First-principles data

Task: estimate the HISS result for monoclinic W3Ni2 [C2/m].
Answer: min. optical phonon freq. at Γ (imag. as negative) 98.54 cm⁻¹

Q: What does DFT-HSE06 give for tetragonal CdPt5As [P4/mmm] (same cell size and shape as CdPt5P)?
A: The min. optical phonon freq. at Γ (imag. as negative) is 75.51 cm⁻¹.

Task: estimate the rVV10 result for triclinic NS2O [P-1] (6 GPa).
Answer: min. optical phonon freq. at Γ (imag. as negative) 46.69 cm⁻¹

Q: What does EAM (force field) give for tetragonal NiCu2Pt [P4/mmm]?
A: The min. optical phonon freq. at Γ (imag. as negative) is 144.9 cm⁻¹.

Task: estimate the DFT-PBEsol result for Be2SSe [I-42d].
Answer: min. optical phonon freq. at Γ (imag. as negative) 155.8 cm⁻¹, κl,avg (300 K) 56.88 W/(m K), κph(300 K) perpendicular to the c axis 55.88 W/(m K), c-axis κ_lat at 300 K 58.90 W/(m K), κl,avg (300 K, no isotope scattering) 73.00 W/(m K) and orientationally averaged electronic relative permittivity εr,∞ 5.799

Task: estimate the DFT-r2SCAN result for rhombohedral Ni4Cu3 [R3].
Answer: min. optical phonon freq. at Γ (imag. as negative) 165.2 cm⁻¹

Task: estimate the CHGNet 0.3.0 (machine-learned potential) result for cubic Na2Rh [Fm-3m] (2 GPa).
Answer: min. optical phonon freq. at Γ (imag. as negative) 124.2 cm⁻¹

Task: estimate the PET-MAD-S 1.6 (machine-learned potential) result for monoclinic MgSn2ZnTe4 [C2/m].
Answer: min. optical phonon freq. at Γ (imag. as negative) -26.15 cm⁻¹

Q: What does DFT-PBEsol give for orthorhombic barium disilicide (uniaxial ε_[010] = -3%, ε⊥ = 0)?
A: The min. optical phonon freq. at Γ (imag. as negative) is 54.68 cm⁻¹.

Q: What does DFT-PBEsol give for orthorhombic W2RhNi [Pmm2]?
A: The min. optical phonon freq. at Γ (imag. as negative) is 85.62 cm⁻¹, the λ is 0.340 and the electronic mean free path ℓ at 300 K is 6.729 nm.

Task: estimate the DFT-r2SCAN result for monoclinic Li3H3I2ClBr3 [Cm].
Answer: min. optical phonon freq. at Γ (imag. as negative) 29.54 cm⁻¹, orientationally averaged electronic relative permittivity εr,∞ 2.810 and directionally averaged long-wavelength refractive index 1.676

Task: estimate the DFT-r2SCAN result for orthorhombic Ta2Zr3 [Fmmm].
Answer: min. optical phonon freq. at Γ (imag. as negative) 18.14 cm⁻¹

Task: estimate the DFT-PBEsol result for Hf2TlN [P63/mmc].
Answer: min. optical phonon freq. at Γ (imag. as negative) 43.42 cm⁻¹

Task: estimate the DFT-HSE06 result for tetragonal Li2RaGeSe4 [I-42m].
Answer: min. optical phonon freq. at Γ (imag. as negative) 55.65 cm⁻¹

Task: estimate the DFT (LDA) result for trigonal calcium perrhenate [P-3m1] (same cell size and shape as CaMn2O8).
Answer: min. optical phonon freq. at Γ (imag. as negative) -63.60 cm⁻¹

Task: estimate the PET-OMat-S (machine-learned potential) result for rhombohedral CoNiGe2Si2 [R-3m].
Answer: min. optical phonon freq. at Γ (imag. as negative) 85.92 cm⁻¹

Q: What does DFT-HSE06 give for MnP-type nickel monosilicide [Pnma] (ε_[100] = +1%, uniaxial)?
A: The min. optical phonon freq. at Γ (imag. as negative) is 159.1 cm⁻¹.

Task: estimate the DFT-PBEsol result for BaSrPb2O6 [Imm2].
Answer: min. optical phonon freq. at Γ (imag. as negative) -74.59 cm⁻¹

Q: What does DFT-r2SCAN give for KCuSe [P63/mmc]?
A: The min. optical phonon freq. at Γ (imag. as negative) is 45.52 cm⁻¹, the κl,avg (300 K) is 3.100 W/(m K), the κph(300 K) perpendicular to the c axis is 3.877 W/(m K), the c-axis κ_lat at 300 K is 1.547 W/(m K) and the κl,avg (300 K, no isotope scattering) is 3.148 W/(m K).

Task: estimate the DFT-r2SCAN result for triclinic Na2YCuI5Br [P1].
Answer: min. optical phonon freq. at Γ (imag. as negative) 31.12 cm⁻¹

Q: What does DFT-r2SCAN give for tetragonal EuLiSF [P4/nmm]?
A: The min. optical phonon freq. at Γ (imag. as negative) is 82.45 cm⁻¹.

Task: estimate the GFN1-xTB (tight binding) result for orthorhombic SiGe [Imm2] (-2.4% (001) biaxial strain).
Answer: min. optical phonon freq. at Γ (imag. as negative) 76.84 cm⁻¹

Task: estimate the DFT-r2SCAN result for tetragonal Y2ScInN4 [P4/mmm] (-1.5% (001) biaxial strain).
Answer: min. optical phonon freq. at Γ (imag. as negative) -187.7 cm⁻¹

Q: What does DFT-PBEsol give for TaTiN2 [Pmc21]?
A: The min. optical phonon freq. at Γ (imag. as negative) is 94.31 cm⁻¹.